DFT results

compound & symmetry & functional & static relative permittivity \\
\hline
MgZn4S3Te2 & Imm2 & r²SCAN & 9.2 \\
Sr$_2$ZrPbO$_6$ & R3 & GGA-PBEsol & 37.5 \\